compound	symmetry	theory	remark	enthalpy of formation [eV atom⁻¹]
ordered Zn0.5Cd0.5S0.25Te0.75	Cmm2, no. 35	SCAN	doubtful: it includes the strain energy of another functional's geometry	-0.5
K2AgAuSeS	Cm	HSE06	-	-0.7
InZnF6	R-3, no. 148	LDA	doubtful: it includes the strain energy of another functional's geometry	-2.2
Rh3Mg2Ge2	R-3m, no. 166	PET-MAD-S 1.6 (machine-learned potential)	-	-0.6
Zn3Be5Na2P6	Cm, no. 8	MACE-MPA-0 (machine-learned potential)	-	-0.3
AlPt2Y	R-3m, no. 166	HSE06	doubtful: it includes the strain energy of another functional's geometry	-1.3
ordered CsRu2As0.5P1.5	Amm2, no. 38	PBEsol	-	-0.6
Ti6CN2	P4_2/mnm, no. 136	PBEsol	-	-1.2
ordered Ta0.75Nb0.25Ni2Cu	Fmm2, no. 42	PET-OMat-S (machine-learned potential)	-	-0.2
RuB2	Pmmn	r²SCAN	-	-0.3
Ba2CaRuFe2O9	P-3m1	OFR2	doubtful: it includes the strain energy of another functional's geometry	-2.0
W2TaB6	R-3m, no. 166	RPA@r2SCAN	-	-0.3
FrOsF6	R-3	r2SCAN+D3(BJ)-ATM	doubtful: it includes the strain energy of another functional's geometry	-2.4
Ga6PSb4As	C2, no. 5	r²SCAN	-	-0.3
Sn8AuAgNi4	C2/m, no. 12	MACE-MPA-0 (machine-learned potential)	-	-0.2
Ni2Y7TeSe	Imm2, no. 44	HSE06	-	-0.8